Simulation summary

Within LAK, hexagonal NiPdSi (P-62m) (structure optimized with r2SCAN) is found to have a ρ₀λ product along a (constant mean free path approximation) of 21.9 ×10⁻¹⁶ Ω m², a ρ₀λ product along c (constant mean free path approximation) of 16.1 ×10⁻¹⁶ Ω m² and a resistivity scaling figure of merit ρλ (constant-λ approximation, from orientation-averaged σ) of 19.6 ×10⁻¹⁶ Ω m². Within binary-encounter-Bethe (BEB) theory on Hartree-Fock orbitals with an ωB97M-V threshold, gaseous ZrCp (name: (cyclopentadienyl)zirconium) (remark: not checked against measurements; Hartree-Fock's electronic state may differ from DFT's; a ground state's spin is unsure) is found to have a total electron ionization cross section at 8 eV of 1.94 Å², a total electron ionization cross section at 10 eV of 3.57 Å², a total electron ionization cross section at 12 eV of 5.30 Å², a total electron ionization cross section at 15 eV of 7.33 Å², a total electron ionization cross section at 20 eV of 10.6 Å² and a total electron ionization cross section at 30 eV of 14.6 Å².